Computed values

formula	symmetry	system	functional	result
tetragonal strontium nickel silicide SrNi<sub>2</sub>Si<sub>2</sub>	I4/mmm	-3.6% biaxial strain in the (001) plane, other dimensions held	MACE-MPA-0 (machine-learned potential)	strain energy per atom 26.86 meV atom⁻¹; ⟨σ<sub>∥</sub>⟩ (tension positive) -7.747 GPa
trigonal ordered Ga<sub>0.25</sub>Al<sub>0.75</sub>As<sub>0.75</sub>Sb<sub>0.25</sub>	P3m1	+1.2% biaxial strain in the (0001) plane	PET-MAD-S 1.6 (machine-learned potential)	strain energy per atom 3.059 meV atom⁻¹; ⟨σ<sub>∥</sub>⟩ (tension positive) 1.638 GPa
rock-salt YN	Fm-3m	-3% uniaxial strain along [001]	DFT (r2SCAN)	strain energy per atom 14.06 meV atom⁻¹; σ<sub>uniaxial</sub> (tensile > 0) -10.78 GPa
tetragonal AcZn<sub>2</sub>PN<sub>4</sub>	I-42m	+2.25% biaxial strain in the (100) plane	r²SCAN+rVV10	strain energy per atom 8.785 meV atom⁻¹; ⟨σ<sub>∥</sub>⟩ (tension positive) 4.840 GPa
tetragonal cesium silver chloride Cs<sub>2</sub>AgCl<sub>7</sub>	I4/mmm	+0.8% uniaxial strain along [001]	DFT (PBEsol)	strain energy per atom 0.205 meV atom⁻¹; σ<sub>uniaxial</sub> (tensile > 0) 0.273 GPa
trigonal HfSn<sub>3</sub>SSe<sub>7</sub>	P3m1	-1.2% biaxial strain in the (0001) plane	r²SCAN+D3(BJ)	strain energy per atom 3.294 meV atom⁻¹; ⟨σ<sub>∥</sub>⟩ (tension positive) -1.760 GPa
LaAuO2	R-3m	+0.5% biaxial strain in the (0001) plane	MACE-MPA-0 (machine-learned potential)	strain energy per atom 0.429 meV atom⁻¹; ⟨σ<sub>∥</sub>⟩ (tension positive) 0.696 GPa
2H-SiC	P6<sub>3</sub>mc	+2.4% biaxial strain in the (11-20) plane, other dimensions held	DFT (r2SCAN)	strain energy per atom 21.39 meV atom⁻¹; ⟨σ<sub>∥</sub>⟩ (tension positive) 13.18 GPa
chalcopyrite AgAlSe<sub>2</sub>	I-42d	-1% uniaxial strain along [001]	DFT (PBEsol)	strain energy per atom 0.221 meV atom⁻¹; σ<sub>uniaxial</sub> (tensile > 0) -0.290 GPa
ZrHfNbN3	P3m1	-2.25% biaxial strain in the (0001) plane	PET-OMat-S (machine-learned potential)	strain energy per atom 11.32 meV atom⁻¹; ⟨σ<sub>∥</sub>⟩ (tension positive) -6.999 GPa
zinc-blende GaSb	-	+0.75% shear strain between [110] and [001]	PET-OMat-S (machine-learned potential)	strain energy per atom 0.212 meV atom⁻¹; σ<sub>shear</sub> 0.296 GPa
triclinic ordered NbOI<sub>0.5</sub>Br<sub>1.5</sub>	P1	+2% uniaxial strain along [010]	CHGNet 0.3.0+D3(BJ) (machine-learned potential)	strain energy per atom 1.357 meV atom⁻¹; σ<sub>uniaxial</sub> (tensile > 0) 0.844 GPa
trigonal zirconium titanium tin sulfide ZrTiSnS<sub>6</sub>	P3m1	-1% uniaxial strain along [11-20]	r²SCAN+D3(BJ)	strain energy per atom 0.928 meV atom⁻¹; σ<sub>uniaxial</sub> (tensile > 0) -1.387 GPa
tetragonal barium gold oxide BaAu<sub>2</sub>O<sub>4</sub>	I4<sub>1</sub>/a	+2.4% uniaxial strain along [001], other dimensions held	DFT (r2SCAN)	strain energy per atom 6.402 meV atom⁻¹; σ<sub>uniaxial</sub> (tensile > 0) 5.420 GPa
tetragonal ordered Mg<sub>0.25</sub>Hg<sub>0.25</sub>Zn<sub>0.5</sub>Se	P-4m2	-1.5% biaxial strain in the (001) plane	r²SCAN+SOC	strain energy per atom 2.181 meV atom⁻¹; ⟨σ<sub>∥</sub>⟩ (tension positive) -0.940 GPa
orthorhombic cesium rubidium magnesium bromide CsRb<sub>2</sub>MgBr<sub>5</sub>	Immm	-0.75% biaxial strain in the (100) plane	DFT (PBEsol)	strain energy per atom 0.488 meV atom⁻¹; ⟨σ<sub>∥</sub>⟩ (tension positive) -0.295 GPa